First-principles data

compound  case  theory  remark  result
short-circuited Mo(110)/wurtzite Al0.67Sc0.33N(0001)/Mo(110) capacitor  8 cation planes thick, ordered alloy with zigzag chains of the rarer cation, bcc Mo strained to fit the film, abrupt single-domain model, with 1/3 N removed and 1/3 O added for each outermost cation at its top interface, polarized away from the top interface, at the interface that the polarization points away from  r2SCAN+rVV10  not checked against measurements  interlayer spacing between the last cation layer of the film and the first electrode layer 2.66 Å; out-of-plane buckling of the electrode's atomic layer adjacent to the film 0.45 Å; areal Bader charge density of the nearer half of the electrode 1.85 e/nm²; mean Bader charge on the outermost nitrogen atoms of the film -2.04 e; mean Bader charge on the outermost oxygen atoms of the film -1.62 e; maximum vertical offset Δz of the film's N from its outermost cations (positive toward the electrode) 0.85 Å
W/o-Hf0.5Zr0.5O2/W stack in short circuit ((001)-oriented Pca2_1 film, (110)-oriented metal)  8 cation planes thick, ordered alloy, bcc W strained to fit the film, abrupt single-domain model, polarization counted from cubic fluorite, with Pt in place of the metal of the electrode's first plane at its top interface, polarized away from the top interface, at the interface that the polarization points away from  r2SCAN+rVV10  not checked against measurements; an electrode reconstructed  interlayer spacing between the last cation layer of the film and the first electrode layer 3.17 Å; out-of-plane buckling of the electrode's atomic layer adjacent to the film 0.07 Å; areal Bader charge density of the nearer half of the electrode 1.12 e/nm²; mean Bader charge on the outermost oxygen atoms of the film -1.18 e; maximum vertical offset Δz of the film's O from its outermost cations (positive toward the electrode) 1.21 Å
Ru/o-Hf0.5Zr0.5O2/Ru stack in short circuit ((111)-oriented Pca2_1 film, (0001)-oriented metal)  6 cation planes thick, ordered alloy, hcp Ru strained to fit the film, abrupt single-domain model, polarization counted from cubic fluorite, with Ge in place of all the outermost cations at its top interface, polarized toward the top interface, at the interface that the polarization points away from  r2SCAN+rVV10  not checked against measurements; the film became distorted at an interface  interlayer spacing between the last cation layer of the film and the first electrode layer 2.89 Å; out-of-plane buckling of the electrode's atomic layer adjacent to the film 0.14 Å; areal Bader charge density of the nearer half of the electrode 1.38 e/nm²; mean Bader charge on the outermost oxygen atoms of the film -1.24 e; maximum vertical offset Δz of the film's O from its outermost cations (positive toward the electrode) 0.98 Å